Calculated properties

Y6NiZn5 (Cmmm) by r²SCAN -> unscreened Drude plasma energy 3.35 eV, lowest principal unscreened plasma frequency 3.06 eV, lowest plasmon energy ħω_pl 12.76 eV, solar-weighted absorptance of an optically thick sample 47 %, visible light transmittance of a 10 nm film 29 %, width of the energy range where the principal components of Re ε differ in sign 0.00 eV
Ca4Ag3Sn (R-3m) by r²SCAN -> unscreened Drude plasma energy 4.20 eV, lowest principal unscreened plasma frequency 4.14 eV, lowest plasmon energy ħω_pl 10.64 eV, plasmonic FOM (−Re ε/Im ε) at 633 nm 1.1, solar-weighted absorptance of an optically thick sample 37 %, visible light transmittance of a 10 nm film 51 %
Ti2MoAu (P4/mmm) by r²SCAN -> unscreened Drude plasma energy 4.41 eV, lowest principal unscreened plasma frequency 4.16 eV, lowest plasmon energy ħω_pl 12.76 eV, solar-weighted absorptance of an optically thick sample 41 %, visible light transmittance of a 10 nm film 14 %, width of the energy range where the principal components of Re ε differ in sign 0.00 eV
ZrPtCu (I4mm) by r²SCAN -> unscreened Drude plasma energy 4.35 eV, lowest principal unscreened plasma frequency 4.11 eV, lowest plasmon energy ħω_pl 12.60 eV, interband absorption onset energy 0.72 eV, solar-weighted absorptance of an optically thick sample 53 %, visible light transmittance of a 10 nm film 27 %
ordered Ba0.25Ca0.75Zn (P4/mmm) by r²SCAN -> unscreened Drude plasma energy 4.40 eV, lowest principal unscreened plasma frequency 4.28 eV, lowest plasmon energy ħω_pl 9.22 eV, plasmonic FOM (−Re ε/Im ε) at 633 nm 0.45, solar-weighted absorptance of an optically thick sample 32 %, visible light transmittance of a 10 nm film 36 %
LaAgGa2Al4 (P4/mmm) by r²SCAN -> unscreened Drude plasma energy 3.79 eV, lowest principal unscreened plasma frequency 3.16 eV, lowest plasmon energy ħω_pl 13.77 eV, solar-weighted absorptance of an optically thick sample 40 %, visible light transmittance of a 10 nm film 20 %, width of the energy range where the principal components of Re ε differ in sign 0.00 eV
Sr5Zn4 (C2/m) by r²SCAN -> unscreened Drude plasma energy 3.07 eV, lowest principal unscreened plasma frequency 2.16 eV, lowest plasmon energy ħω_pl 9.92 eV, plasmonic FOM (−Re ε/Im ε) at 633 nm 1.3, solar-weighted absorptance of an optically thick sample 31 %, visible light transmittance of a 10 nm film 53 %
ordered Mg0.5Zn0.5Rh (P4/mmm) by r²SCAN -> unscreened Drude plasma energy 6.49 eV, lowest principal unscreened plasma frequency 6.28 eV, lowest plasmon energy ħω_pl 16.34 eV, plasmonic FOM (−Re ε/Im ε) at 633 nm 0.35, solar-weighted absorptance of an optically thick sample 33 %, visible light transmittance of a 10 nm film 36 %
MgNi3Si2 (P6_3/mmc) by r²SCAN -> unscreened Drude plasma energy 5.62 eV, lowest principal unscreened plasma frequency 4.43 eV, lowest plasmon energy ħω_pl 18.90 eV, plasmonic FOM (−Re ε/Im ε) at 633 nm 0.36, solar-weighted absorptance of an optically thick sample 39 %, visible light transmittance of a 10 nm film 33 %
MgPd2Sn (Fm-3m) by r²SCAN -> unscreened Drude plasma energy 7.56 eV, lowest plasmon energy ħω_pl 2.26 eV, width of the transparent region above the plasmon frequency 0.00 eV, plasmonic FOM (−Re ε/Im ε) at 633 nm 2.3, solar-weighted absorptance of an optically thick sample 29 %, visible light transmittance of a 10 nm film 74 %
Ti5ZnIn4 (P4/mmm) by r²SCAN -> unscreened Drude plasma energy 3.50 eV, lowest principal unscreened plasma frequency 1.63 eV, lowest plasmon energy ħω_pl 13.99 eV, solar-weighted absorptance of an optically thick sample 47 %, visible light transmittance of a 10 nm film 26 %, width of the energy range where the principal components of Re ε differ in sign 0.00 eV
TiNb5 (C2/m) by r²SCAN -> unscreened Drude plasma energy 5.33 eV, lowest principal unscreened plasma frequency 4.90 eV, lowest plasmon energy ħω_pl 10.48 eV, plasmonic FOM (−Re ε/Im ε) at 633 nm 0.31, solar-weighted absorptance of an optically thick sample 30 %, visible light transmittance of a 10 nm film 25 %